{"compound": "single Co adatom on one layer of pseudomorphic Ir on Cu(111)", "method": "r2SCAN+rVV10", "remark": "the added element's arrangement is assumed", "shortest distance to an Ir atom at the transition state of the lowest-barrier hop [Å]": 2.42, "height above the topmost atom of the clean surface at the saddle point of the lowest-barrier hop [Å]": 2.02, "Bader charge at the transition state of the lowest-barrier hop [e]": 0.55, "unsigned Hirshfeld spin moment of the adatom in the transition state for the easiest hop [μB]": 2.25}
{"compound": "Sb monomer on Ir(111)", "method": "r2SCAN+rVV10", "shortest distance to an Ir atom at the transition state of the lowest-barrier hop [Å]": 2.55, "height above the topmost atom of the clean surface at the saddle point of the lowest-barrier hop [Å]": 2.13, "Bader charge at the transition state of the lowest-barrier hop [e]": 0.57, "unsigned Hirshfeld spin moment of the adatom in the transition state for the easiest hop [μB]": 0.00}